Simulation summary

Calculations on Pd12In3Al (P4/mmm, No. 123) with r2SCAN meta-GGA yield a number of electrons in occupied 4d states per Pd atom of 9.3, a mean energy of the filled palladium 4d states measured from the Fermi level of -2.57 eV, a number of electrons in occupied 5s states per In atom of 1.1, a mean energy of the filled indium 5s states measured from the Fermi level of -5.96 eV, a number of electrons in occupied 5p states per In atom of 1.9 and a mean energy of the filled indium 5p states measured from the Fermi level of -3.62 eV. Calculations on Ba5Pd2Bi (I4/mcm, No. 140) with r2SCAN meta-GGA yield a number of electrons in occupied 6p states per Bi atom of 4.9 and a mean energy of the filled bismuth 6p states measured from the Fermi level of -2.12 eV. Calculations on Ga5Sn2 (C2/m, No. 12) with r2SCAN meta-GGA yield a number of electrons in occupied 4s states per Ga atom of 1.1, a mean energy of the filled gallium 4s states measured from the Fermi level of -6.14 eV, a number of electrons in occupied 4p states per Ga atom of 2.0, a mean energy of the filled gallium 4p states measured from the Fermi level of -3.81 eV, a number of electrons in occupied 5s states per Sn atom of 1.5 and a mean energy of the filled tin 5s states measured from the Fermi level of -6.53 eV. With r2SCAN meta-GGA, we obtain for KTeOF3 (P21, No. 4) a number of electrons in occupied 3p states per K atom of 6.0, an occupied K 3p band center relative to the valence band maximum of -10.27 eV, a number of electrons in occupied 5s states per Te atom of 1.4, an occupied Te 5s band center relative to the valence band maximum of -7.17 eV, a number of electrons in occupied 5p states per Te atom of 1.7 and an occupied Te 5p band center relative to the valence band maximum of -3.47 eV. With r2SCAN meta-GGA, we obtain for Ca2YCu (P4mm, No. 99) a number of electrons in occupied 4d states per Y atom of 2.4, a mean energy of the filled yttrium 4d states measured from the Fermi level of -1.33 eV, a number of electrons in occupied 3d states per Cu atom of 9.7 and a mean energy of the filled copper 3d states measured from the Fermi level of -3.02 eV. Calculations on Sr3PdGa2 (Pnma, No. 62) with r2SCAN meta-GGA yield a number of electrons in occupied 4d states per Pd atom of 9.5, a mean energy of the filled palladium 4d states measured from the Fermi level of -3.17 eV, a number of electrons in occupied 4s states per Ga atom of 1.6, a mean energy of the filled gallium 4s states measured from the Fermi level of -5.94 eV, a number of electrons in occupied 4p states per Ga atom of 2.9 and a mean energy of the filled gallium 4p states measured from the Fermi level of -1.31 eV. Calculations on La3Pd2Cu9 (Immm, No. 71) with r2SCAN meta-GGA yield a number of electrons in occupied 3d states per Cu atom of 9.7 and a mean energy of the filled copper 3d states measured from the Fermi level of -3.00 eV. Calculations on ZnFe2AsO4 (C2/c, No. 15) with r2SCAN+U yield a number of electrons in occupied 3d states per Zn atom of 9.9, a mean energy of the filled zinc 3d states measured from the Fermi level of -7.98 eV, a number of electrons in occupied 3d states per Fe atom of 6.2, a mean energy of the filled iron 3d states measured from the Fermi level of -4.66 eV, a number of electrons in occupied 4s states per As atom of 1.8 and a mean energy of the filled arsenic 4s states measured from the Fermi level of -9.69 eV. With r2SCAN meta-GGA, we obtain for Ti5InGa4 (P4/mmm) a number of electrons in occupied 3d states per Ti atom of 3.0, a mean energy of the filled titanium 3d states measured from the Fermi level of -1.44 eV, a number of electrons in occupied 5s states per In atom of 1.0, a mean energy of the filled indium 5s states measured from the Fermi level of -6.48 eV, a number of electrons in occupied 5p states per In atom of 2.4 and a mean energy of the filled indium 5p states measured from the Fermi level of -3.35 eV. With r2SCAN+rVV10, we obtain for trithallium lead pentabromide (Tl3PbBr5) (P212121, No. 19) a number of electrons in occupied 4p states per Br atom of 5.4 and an occupied Br 4p band center relative to the valence band maximum of -1.57 eV. Calculations on V2Mo5 (C2/m) with r2SCAN meta-GGA yield a number of electrons in occupied 3d states per V atom of 3.8, a mean energy of the filled vanadium 3d states measured from the Fermi level of -1.82 eV, a number of electrons in occupied 4d states per Mo atom of 5.2 and a mean energy of the filled molybdenum 4d states measured from the Fermi level of -2.58 eV. Calculations on CaAuGaAl (C2/m, No. 12) with r2SCAN meta-GGA yield a number of electrons in occupied 5d states per Au atom of 9.6, a mean energy of the filled gold 5d states measured from the Fermi level of -5.47 eV, a number of electrons in occupied 4s states per Ga atom of 1.3, a mean energy of the filled gallium 4s states measured from the Fermi level of -6.43 eV, a number of electrons in occupied 4p states per Ga atom of 2.6 and a mean energy of the filled gallium 4p states measured from the Fermi level of -2.89 eV. With r2SCAN meta-GGA, we obtain for Sc6MgAl3 (P21/m, No. 11) a number of electrons in occupied 3d states per Sc atom of 1.9, a mean energy of the filled scandium 3d states measured from the Fermi level of -1.23 eV, a number of electrons in occupied 3p states per Al atom of 2.6 and a mean energy of the filled aluminum 3p states measured from the Fermi level of -2.16 eV. Calculations on C8H10F3N3O3 (P-1, No. 2) with r2SCAN+rVV10 yield a number of electrons in occupied 2p states per N atom of 3.9, an occupied N 2p band center relative to the valence band maximum of -5.18 eV, a number of electrons in occupied 2p states per F atom of 5.1 and an occupied F 2p band center relative to the valence band maximum of -5.83 eV. Calculations on Y3GaTe2 (Immm, No. 71) with r2SCAN+rVV10 yield a number of electrons in occupied 4d states per Y atom of 2.0, a mean energy of the filled yttrium 4d states measured from the Fermi level of -2.60 eV, a number of electrons in occupied 4s states per Ga atom of 1.2, a mean energy of the filled gallium 4s states measured from the Fermi level of -5.93 eV, a number of electrons in occupied 4p states per Ga atom of 2.6 and a mean energy of the filled gallium 4p states measured from the Fermi level of -1.08 eV. With r2SCAN meta-GGA, we obtain for La2Ag2GeSi (P-6m2, No. 187) a number of electrons in occupied 4s states per Ge atom of 1.4, a mean energy of the filled germanium 4s states measured from the Fermi level of -8.55 eV, a number of electrons in occupied 4p states per Ge atom of 3.3, a mean energy of the filled germanium 4p states measured from the Fermi level of -2.06 eV, a number of electrons in occupied 3p states per Si atom of 3.3 and a mean energy of the filled silicon 3p states measured from the Fermi level of -2.06 eV. With r2SCAN meta-GGA, we obtain for LuNi4B (P6/mmm, No. 191) a number of electrons in occupied 2p states per B atom of 2.7 and a mean energy of the filled boron 2p states measured from the Fermi level of -4.67 eV. Calculations on Ba3CaAg2 (C2/m) with r2SCAN meta-GGA yield a number of electrons in occupied 5p states per Ba atom of 6.0, a mean energy of the filled barium 5p states measured from the Fermi level of -14.61 eV, a number of electrons in occupied 4d states per Ag atom of 9.9 and a mean energy of the filled silver 4d states measured from the Fermi level of -5.07 eV. Calculations on Ti5WMn6 (Cmmm, No. 65) with r2SCAN meta-GGA yield a number of electrons in occupied 3d states per Ti atom of 3.0, a mean energy of the filled titanium 3d states measured from the Fermi level of -1.79 eV, a number of electrons in occupied 5d states per W atom of 5.0, a mean energy of the filled tungsten 5d states measured from the Fermi level of -2.93 eV, a number of electrons in occupied 3d states per Mn atom of 6.0 and a mean energy of the filled manganese 3d states measured from the Fermi level of -1.72 eV. With r2SCAN meta-GGA, we obtain for LiTlP2O7 (P21, No. 4) a number of electrons in occupied 6s states per Tl atom of 0.7, an occupied Tl 6s band center relative to the valence band maximum of -6.05 eV, a number of electrons in occupied 6p states per Tl atom of 0.7, an occupied Tl 6p band center relative to the valence band maximum of -4.28 eV, a number of electrons in occupied 3p states per P atom of 1.1 and an occupied P 3p band center relative to the valence band maximum of -5.12 eV. With r2SCAN+rVV10, we obtain for C9H8O (P21/c, No. 14) a number of electrons in occupied 2p states per C atom of 2.8, an occupied C 2p band center relative to the valence band maximum of -4.52 eV, a number of electrons in occupied 1s states per H atom of 0.7, an occupied H 1s band center relative to the valence band maximum of -5.52 eV, a number of electrons in occupied 2p states per O atom of 4.6 and an occupied O 2p band center relative to the valence band maximum of -3.00 eV. With r2SCAN meta-GGA, we obtain for Pd13Sn2 (P-1, No. 2) a number of electrons in occupied 4d states per Pd atom of 9.3, a mean energy of the filled palladium 4d states measured from the Fermi level of -2.51 eV, a number of electrons in occupied 5s states per Sn atom of 1.3, a mean energy of the filled tin 5s states measured from the Fermi level of -8.27 eV, a number of electrons in occupied 5p states per Sn atom of 2.4 and a mean energy of the filled tin 5p states measured from the Fermi level of -4.16 eV. With r2SCAN meta-GGA, we obtain for Ag2CdGeS4 (I-42m, No. 121) a number of electrons in occupied 4p states per Ge atom of 2.1, a number of electrons in occupied 3p states per S atom of 4.8 and an occupied S 3p band center relative to the valence band maximum of -3.07 eV. With r2SCAN meta-GGA, we obtain for Zr3Ta (Pmmn, No. 59) a number of electrons in occupied 4d states per Zr atom of 3.1, a mean energy of the filled zirconium 4d states measured from the Fermi level of -1.48 eV, a number of electrons in occupied 5d states per Ta atom of 4.0 and a mean energy of the filled tantalum 5d states measured from the Fermi level of -1.34 eV.